Computed values

compound; space group; system; functional; electron drift velocity vd (E = 100 kV/cm, T = 600 K) [10⁷ cm/s]; ensemble-averaged electron energy at a field of 100 kV/cm and a lattice temperature of 600 K [eV]; average electron velocity over the first 50 nm at 100 kV/cm and 600 K [10⁷ cm/s]; electron drift mobility in the field direction from Monte Carlo simulation at 600 K [cm2/V·s]
Mg2SeS; P4/mmm, no. 123; bands: hse06, direction: fastest, kelvin: 600, field: 100, length: 50; ensemble Monte Carlo (on r2SCAN's valleys corrected by HSE06); 0.50; 0.130; 0.45; 51